Ca2NiSn8 in P4/mmm by DFT-r2SCAN → width of hyperbolic range 0.00 eV, mean interband ε2 from 800 to 2500 nm 86
Ca7Pd2Au2 in Imm2 by DFT-r2SCAN → width of hyperbolic range 0.00 eV, mean interband ε2 from 800 to 2500 nm 35
ScPtZn11 in C2/m by DFT-r2SCAN → width of hyperbolic range 0.00 eV, mean interband ε2 from 800 to 2500 nm 48
EuPd2Si2 in I4/mmm by DFT-r2SCAN → width of hyperbolic range 0.00 eV, mean interband ε2 from 800 to 2500 nm 37
Sc6MgPd5 in Immm by DFT-r2SCAN → width of hyperbolic range 0.00 eV, mean interband ε2 from 800 to 2500 nm 27
Sc2CuIn8 in P4/mmm by DFT-r2SCAN → width of hyperbolic range 0.00 eV, mean interband ε2 from 800 to 2500 nm 54
Sr2Pt4In3Ga in P-4m2 by DFT-r2SCAN → width of hyperbolic range 0.00 eV, mean interband ε2 from 800 to 2500 nm 41
YNiZn3 in P2_1/m by DFT-r2SCAN → width of hyperbolic range 0.00 eV, mean interband ε2 from 800 to 2500 nm 48